Computed values

VMoC2 [P63/mmc] by GGA-PBE -> maximum local moment m<sub>max</sub> 0.41 μ_B, volume magnetization μ<sub>0M</sub> 0.00 T, absolute spin polarisation at the Fermi level 0.0 %, FM stabilisation energy against the most favourable competing order -9 meV per magnetic atom
FeCsGeO<sub>4</sub> [Cc] by r²SCAN+U -> maximum local moment m<sub>max</sub> 3.68 μ_B, volume magnetization μ<sub>0M</sub> 0.00 T, FM stabilisation energy against the most favourable competing order -212 meV per magnetic atom
Sn<sub>2</sub>Ni<sub>3</sub>CuS<sub>8</sub> [Imm2] by r²SCAN (remark: the magnetic order is undecided) -> maximum local moment m<sub>max</sub> 1.13 μ_B, volume magnetization μ<sub>0M</sub> 0.05 T, absolute spin polarisation at the Fermi level 100 %
NaMn2AsTe [I41md] by r²SCAN+rVV10 -> maximum local moment m<sub>max</sub> 3.99 μ_B, volume magnetization μ<sub>0M</sub> 0.00 T, FM stabilisation energy against the most favourable competing order -430 meV per magnetic atom
ReAlCl<sub>8</sub> [Cmcm] by r²SCAN+rVV10 (remark: the magnetic order is undecided) -> maximum local moment m<sub>max</sub> 1.08 μ_B, volume magnetization μ<sub>0M</sub> 0.09 T, FM stabilisation energy against the most favourable competing order 0.0 meV per magnetic atom
CoVCl6 [R3] by r²SCAN+U -> maximum local moment m<sub>max</sub> 2.66 μ_B, volume magnetization μ<sub>0M</sub> 0.00 T, FM stabilisation energy against the most favourable competing order -2 meV per magnetic atom
monoclinic double perovskite IrCoSr<sub>2</sub>O<sub>6</sub> [C2/m] by r²SCAN -> maximum local moment m<sub>max</sub> 2.80 μ_B, volume magnetization μ<sub>0M</sub> 0.58 T, absolute spin polarisation at the Fermi level 100 %, FM stabilisation energy against the most favourable competing order 48 meV per magnetic atom
NaV2HS2 [P4/mmm] by r²SCAN+rVV10 -> maximum local moment m<sub>max</sub> 1.53 μ_B, volume magnetization μ<sub>0M</sub> 0.00 T, FM stabilisation energy against the most favourable competing order -362.9 meV per magnetic atom
FeOsSi2 [P4/mmm] by r²SCAN -> maximum local moment m<sub>max</sub> 0.61 μ_B, volume magnetization μ<sub>0M</sub> 0.00 T, absolute spin polarisation at the Fermi level 0.0 %, FM stabilisation energy against the most favourable competing order -13 meV per magnetic atom
KNi2F6 [P4/mmm] by r²SCAN+U -> maximum local moment m<sub>max</sub> 1.49 μ_B, volume magnetization μ<sub>0M</sub> 0.30 T, absolute spin polarisation at the Fermi level 100 %
Zr2FeOs3 [P63/mmc] by r²SCAN -> maximum local moment m<sub>max</sub> 2.70 μ_B, volume magnetization μ<sub>0M</sub> 0.00 T, absolute spin polarisation at the Fermi level 0.0 %, FM stabilisation energy against the most favourable competing order -17.7 meV per magnetic atom
Mn<sub>2</sub>NaPN<sub>4</sub> [I-42m] by r²SCAN -> maximum local moment m<sub>max</sub> 3.07 μ_B, volume magnetization μ<sub>0M</sub> 0.00 T